DFT results

compound, space group, theory, remark, total magnetic moment per atom [μB per atom]
intermetallic ScAl₂, "P6₃/mmc, no. 194", r2SCAN, -, 0.0
Ge₂Sb₂S₇, "Fdd2, no. 43", r2SCAN, -, 0.0
barium palladium oxide Ba₃PdO₄, "Cmcm, no. 63", r²SCAN+rVV10, -, 0.0
MoTe₃O₉, "R-3, no. 148", r²SCAN+rVV10, -, 0.0
bismuth scandium molybdenum oxide Bi₇ScMo₆O₃₀, "R-3, no. 148", r²SCAN+U, -, 0.0
intermetallic CaMg₂Hg₆, "P-3m1, no. 164", PBEsol, -, 0.0
barium platinum arsenide BaPt₂As, "I4₁/amd, no. 141", r²SCAN+rVV10, -, 0.0
Na₂In₂Sb₇As, "P2₁/m, no. 11", r2SCAN, -, 0.0
intermetallic U₂Ni₂In, "P4/mbm, no. 127", r2SCAN, -, 0.0
Sr₃PbHf₄Ge₄O₂₀, "P2, no. 3", r2SCAN, -, 0.0
TiNbVO6, C2/m, r2SCAN, -, 0.0
Li₂Mg₂SiTe, "R-3m, no. 166", r2SCAN, -, 0.0
ErOI, "P4/nmm, no. 129", r²SCAN+rVV10, 4f moments left out, 0.0
ordered Hg₀.₂₅Cd₀.₇₅Se, "Pmn2₁, no. 31", r²SCAN+rVV10, -, 0.0
intermetallic Zr₅Ga₃, "P6₃/mcm, no. 193", r2SCAN, -, 0.1
Mg3TiVN5, P21, r2SCAN, -, 0.0
zirconium bromide ZrBr₂, "R-3m, no. 166", r²SCAN+rVV10, -, 0.0
Cd₄Mn₅SbTe₈, "I-4m2, no. 119", r²SCAN+rVV10, -, 0.8
RbTlMn3Te4, Pbam, r²SCAN+rVV10, -, 0.0
CsPt9AgGeAs2, Amm2, r2SCAN, -, 0.0
barium lutetium zinc oxide BaLu₂ZnO₅, "Pnma, no. 62", r2SCAN, -, 0.0
Zn₃AsP, "I4₁/acd, no. 142", r²SCAN+rVV10, -, 0.0
chalcopyrite BeSnAs2, I-42d, r2SCAN, -, 0.0
fülöppite Pb₃Sb₈S₁₅, -, r²SCAN+rVV10, -, 0.0